monoclinic barium divanadate (C2/m, no. 12)
functional: vdW-DF3-opt2
electron effective mass m*: 2.25 m_0

orthorhombic ordered Ga$_{0.4}$Al$_{0.6}$P$_{0.6}$Sb$_{0.4}$ (Imm2, no. 44)
functional: WC
remark: doubtful
electron effective mass m*: 0.13 m_0

trigonal In$_2$SrGe$_2$O$_8$ (P-3, no. 147)
functional: rev-vdW-DF2
electron effective mass m*: 0.38 m_0

SrH2S2 (P-3m1), sheet, 4 layers
functional: LDA
remark: doubtful
electron effective mass m*: 0.34 m_0

triclinic HgTeCl (P-1, no. 2)
functional: mBEEF
electron effective mass m*: 0.20 m_0

orthorhombic ZnLiRbTeS (C222$_1$, no. 20)
functional: r2SCAN
electron effective mass m*: 0.24 m_0

tetragonal Na$_2$FrSbS$_4$ (I-42m, no. 121)
functional: r2SCAN
remark: doubtful
electron effective mass m*: 0.53 m_0

Sr5SnSe6 (C2/m)
functional: r2SCAN
remark: doubtful
electron effective mass m*: 0.41 m_0